Calculated properties

Within Boltzmann equation in PET-MAD (on a structure that the potential relaxed and DFT didn't), Cs3AuSe2 (space group R-3c) (temperature: 300) is found to have an isotropic average of the lattice thermal conductivity κ_l at room temperature from MLP-based BTE calculations of 0.50 W/m-K, a maximum directional lattice thermal conductivity κ_lat at room temperature (BTE with MLIP force constants) of 0.50 W/m-K, a lowest principal lattice thermal conductivity (LTC) at room temperature from a phonon BTE calculation with a machine learning potential (MLP) of 0.50 W/m-K, an anisotropy factor κ_lat(max)/κ_lat(min) at room temperature from the BTE with MLIP force constants of 1.08, an average lattice thermal conductivity without isotope scattering at room temperature from the Boltzmann transport equation with a machine-learned interatomic potential of 0.50 W/m-K and a mean frequency-normalised phonon linewidth at room temperature from MLIP-based Boltzmann transport of 5.9 %.